crystal & symmetry & method & result \\
\hline
Ca2SnP & Cmcm & r2SCAN+rVV10 & electrons per atom (filled shells, Sn 5s) 1.7; band centre from the Fermi level (filled shells, Sn 5s) -6.87 eV; electrons per atom (filled shells, Sn 5p) 3.0; band centre from the Fermi level (filled shells, Sn 5p) -1.74 eV; electrons per atom (filled shells, P 3p) 4.9; band centre from the Fermi level (filled shells, P 3p) -1.46 eV \\
Ti2MnNiPd2Al2 & P-4m2 & r2SCAN meta-GGA & electrons per atom (filled shells, Ti 3d) 2.8; band centre from the Fermi level (filled shells, Ti 3d) -2.50 eV; electrons per atom (filled shells, Mn 3d) 6.1; band centre from the Fermi level (filled shells, Mn 3d) -1.43 eV; electrons per atom (filled shells, Ni 3d) 8.9; band centre from the Fermi level (filled shells, Ni 3d) -2.10 eV \\
Ba2PuO2(PO4)2 & C2/m & r2SCAN+U & electrons per atom (filled shells, P 3p) 1.1; band centre from the valence band top (filled shells, P 3p) -4.58 eV; electrons per atom (filled shells, O 2p) 4.9; band centre from the valence band top (filled shells, O 2p) -2.49 eV \\
Zr3AsP2 & P63/mmc & r2SCAN meta-GGA & electrons per atom (filled shells, P 3p) 3.8; band centre from the Fermi level (filled shells, P 3p) -4.27 eV \\